Calculated properties

| compound | space group | case | method | remark | result |
|---|---|---|---|---|---|
| (10-10) AlGeO3 surface | P-31m | 8.4-Å-thick slab | DFT (r2SCAN) | - | γ_surf 1.46 J m⁻² |
| PtInF6 | P-1 | neutral F vacancy (site 1 of 3), calculated in a cell of 32 atoms | r2SCAN+D3(BJ) | doubtful: the average over energy may be far from the value at the Fermi level itself, and can even change the other way | DOS within ~0.4 eV of EF 0.245 states/eV per atom |